monoclinic ZrO2, P replacing O, Wyckoff 4e, neighbour shell 3 × Zr + 1 × O, d_avg = 2.21 Å
functional: r2SCAN with HSE06 band edges
remark: an unsure finite-size correction; the host's gap may be too narrow; this method missed its lab check
(5+/3+) charge transition level above the VBM: 2.58 eV
(5+/3+) charge transition level below the CBM: 2.62 eV

Si-I, C–C defect pair (C(i)–C(Si)), charge -1, spin 1/2, about C2v symmetry, nucleus: Si with 4 Si at 2.35 to 2.36 Å, 9.24 Å from the atom with the most spin, mean of 4 alike
functional: PBEsol on HSE06 geometries
site spin magnetisation (Voronoi-cell integration): 0.003 electrons

gaseous SnMe(NMe2)3⁻, doublet, anion of: tris(dimethylamido)(methyl)tin
functional: ωB97X-D3(BJ)
distance between the central Sn atom and a coordinating C atom: 2.182 Å
smallest tin–nitrogen internuclear separation (central atom to ligand): 2.078 Å
longest Sn–N distance from the central atom to a ligand: 2.202 Å
smallest carbon–tin–nitrogen angle: 95 °
largest C–Sn–N bond angle: 100 °
smallest nitrogen–tin–nitrogen angle: 89 °

exchange reaction SiHCl3(g) + Al(C2H5)3(g) → SiCl3CH2CH3(g) + AlH(C2H5)2(g)
functional: PBE0-D3(BJ)//ωB97X-D3(BJ)
remark: not checked against measurements
ΔH of reaction at 298 K: -29.5 kJ mol⁻¹

the reaction Rh(hfac)(CO)2* + O* → Rh(hfac)(CO)* + CO2* on Rh(211), hfac: hexafluoroacetylacetonate
functional: harmonic transition-state theory on RPBE//rev-vdW-DF2
remark: the saddle is only one stage's, and another may be higher; DFT didn't follow the whole path
log10 of the forward reaction rate per site in s⁻¹ at unit coverages and 200 °C: -6.2
log10 of the forward reaction rate per site in s⁻¹ at unit coverages and 300 °C: -3.0
log10 of the forward reaction rate per site in s⁻¹ at unit coverages and 400 °C: -0.8
log10(k_rev/s⁻¹) at 300 °C, per site at unit coverages: 1.7

amorphous In-Ga-Zn oxide (In:Ga:Zn = 3:1:1), O atom (bonded to 3 In and 1 Ga; 3.48 Å from the defect) at an O vacancy holding one H (charge -1; as H on metal; the missing O was bonded to 3 In and 1 Ga; nearest metals Ga at 1.4 Å, In at 2.0 Å, In at 2.5 Å, In at 3.6 Å and Ga at 3.9 Å)
functional: LAK on r2SCAN geometries
remark: such values missed their lab check; a learned potential made the glass; metals trap two of the electrons, and in HSE06 such forms are almost never as stable as charge +1
¹⁷O quadrupolar coupling constant C_Q: 1.97 MHz

the gas-phase dissociation CF3CO → CF3C + O, parent molecule: trifluoroacetyl radical
functional: ωB97M-V//ωB97X-D3(BJ)
remark: not checked against measurements
bond cleavage energy at 0 K: 8.06 eV

gaseous GeMe2Et, name: ethyldimethylgermanium
functional: r2SCAN-D4//ωB97X-D3(BJ)
remark: not checked against measurements
vertical IE: 7.24 eV
adiabatic ionization potential: 6.27 eV
vertical electron affinity: 0.46 eV
adiabatic EA: 1.17 eV
VDE of the anion: 1.65 eV

bare CoSi2(111) slab whose topmost trilayer is Si–Co–Si, C atom (bonded to 3 H and C) of intact adsorbed Pt(MeCp)Me3, coverage 0.91 × 10¹⁴ cm⁻²
functional: r2SCAN ΔSCF on r2SCAN+rVV10 geometries
remark: not checked against measurements
core-level C 1s binding-energy shift (relative to C bonded to 3 H and C in gaseous Pt(MeCp)Me3, after adding the adsorbate-free surface's work function): -0.28 eV
initial-state part of the C 1s shift (relative to C bonded to 3 H and C in gaseous Pt(MeCp)Me3, after adding the adsorbate-free surface's work function): 1.31 eV
final-state (screening) part of the C 1s shift (relative to C bonded to 3 H and C in gaseous Pt(MeCp)Me3, after adding the adsorbate-free surface's work function): -1.59 eV

one HF molecule on free-standing pristine monolayer 1H-MoS2
functional: HSE06-D3(BJ) on r2SCAN+rVV10 geometries
remark: r2SCAN+rVV10 missed its lab check on the few such cases measured
physisorption binding energy Eb (negative for a bound state): -0.174 eV

B1-phase AlN with Mg occupying 25% and Ti occupying 25% of cation sites, stress-free, Al24Mg12Ti12N48 SQS supercell, one configuration
functional: r2SCAN+rVV10
remark: this method missed its lab check
E − Ewz: 7.0 meV per formula unit

second transition state in the aqueous cleavage of the Si-Cl bond of Si(OSiH3)2(OH)-Cl (a cluster model of SiO2 with leftover Cl) by water, 3 further explicit waters, in pure water, associative path; at this point: Si-Cl breaks and 2 H transfers
functional: ωB97M-V/SMD//B3LYP-D4
Wiberg index of the scissile Si–Cl bond to the leaving group: 0.37
partial charge on the central Si from IAO population analysis: 1.84 e
IAO charge q(Cl) of the leaving atom: -0.63 e

[MoCl2(OH)3(H2O)]⁻(aq), distorted octahedral, triplet
functional: B3LYP-D4/C-PCM with no outer waters
length of the shortest Mo–Cl bond: 2.454 Å
longest Mo–Cl bond: 2.463 Å
length of the shortest Mo–OH bond: 1.922 Å
maximum Mo–O bond length to a hydroxide ligand: 1.966 Å
Mo–O distance to the aqua ligand: 2.332 Å

reaction CH3C(CH)O* + O* → CH3C(C)O* + OH* on the Ni(111) surface
functional: r2SCAN+rVV10//rev-vdW-DF2
remark: not checked against measurements
reaction energy with each species adsorbed separately: 0.18 eV

hydrogenated amorphous SiC with 42 atomic percent hydrogen (simulated as Si40C44H60), one Xe atom, bottleneck of one cell, d(center–nearest atom) = 1.04 Å in the unperturbed host, guest–host d_min = 2.36 Å for Xe···H
functional: PBE0-D3(BJ) on r2SCAN+rVV10 geometries
remark: not checked against measurements; the glass is a bond-switching model; the top is approximate, as no saddle converged
overall permeation barrier along the optimal minimum-energy path (MEP) through the glass, referenced to the isolated gas species: 3.88 eV
diffusion barrier (highest point on the lowest-barrier path through the glass, relative to the lowest-energy site): 3.47 eV

a-HfO2 with an OH site density of 6.7 sites/nm², reaction O-H* + HfI4 → O-HfI3* + HI at a full inhibitor layer of butylphosphonic acid (bound by BuPO3H2 + OH* → PC4H10O3* + H2O; 3.3 per nm²), less one molecule per cell,, surface cell area 1.19 nm²
functional: HSE06-D3(BJ)//r2SCAN+rVV10
remark: not checked against measurements; one patch of a glass that a learned potential made
overall reaction energy, separated reactants to separated products: -0.62 eV

Sb incorporated in place of trivalent Si (bonded to three C) near the interface between SiO2 and basal-plane 4H-SiC, 4H-SiC(0001) Si-face/SiO2, interface no. 1, 0.8 Å on the semiconductor side
functional: HSE06
remark: one site in one model
integrated spin density in charge state +2: 0.00 μ_B
d(Sb–C), shortest bond of the Sb atom, q = +2: 2.045 Å
IAO partial charge on Sb (charge state +2): 1.51 e

InAl7N8 [Cm], La on In's site, an ordered alloy
functional: DD-RSH-CAM
remark: a charge may not be stable
maximum stable charge state: 2 e
lowest thermodynamically stable charge state: 0.00 e

N vacancy complexed with added fluorine near the interface of a Si3N4 film with its Si(001) substrate, d_int = 0.1 Å (in Si, from interface #1)
functional: HISS
remark: one site in one model; the same calculation in HSE06 missed its lab check
(+2/+1) charge transition level above the Si VBM: 0.20 eV
(+1/0) charge transition level above the Si VBM: 0.37 eV

interstitial O in a metal/insulator/metal stack of amorphous HfO2 between W(110) electrodes, with 6.2 more O per nm², 1.4 Å from the terminating plane of the electrode at interface 2, density per area 8.8×10¹³ cm⁻²
functional: r2SCAN
remark: one site in one model; not checked against measurements
defect formation energy at the electrode Fermi level, referenced to O2 molecules: -4.33 eV

AlSrSi [No. 187], after r2SCAN structural relaxation
functional: HSE06 + Boltzmann transport with a constant mean free path
remark: the same calculation in r2SCAN missed its lab check; the mean Hall coefficient's sign depends on the scattering that is assumed
ordinary RH at 295 K (H ∥ a, low-field limit, negative if electron-like): 0.242 ×10⁻¹⁰ m³/C
ordinary Hall coefficient R0 in the low-field limit (T = 295 K, H ∥ c, negative for electrons): -2.76 ×10⁻¹⁰ m³/C
directional mean of the ordinary Hall coefficient for ωcτ ≪ 1 at 295 K (RH < 0 for electrons): -0.757 ×10⁻¹⁰ m³/C

W(CO)6 on a-Si3N4 with 4.3 NH2 and 4.3 NH per nm², molecularly adsorbed at 0.86 per nm²
functional: HSE06-D3//r2SCAN+rVV10
remark: not checked against measurements; one small patch, and a learned potential made the glass; the surface is metastable, as it has a lower form; at best metastable, as a reacted form is lower in r2SCAN+rVV10
adsorption energy (negative if bound): -0.72 eV

nitrogen at the symmetric [001] tilt boundary Σ13 (510) of bcc molybdenum, interstitial, 3.95 solute atoms/nm²
functional: r2SCAN
shortest nitrogen-molybdenum distance: 2.07 Å
net Bader charge of the N solute atom: -1.55 e
segregation-induced normal expansion of the grain boundary, relative to the undecorated boundary: 0.23 Å

GaAs (F-43m) with Ge on 6.25% of the As sites (1.4×10²¹ cm⁻³), periodic array of neutral dopants, at the undoped r2SCAN lattice, site symmetry -43m
functional: r2SCAN
remark: not checked against measurements
mean Ge nearest-neighbour bond length: 2.419 Å
off-centre displacement of germanium: 0.00 Å
mean nearest-neighbour distance at the substitution site in the pristine host: 2.454 Å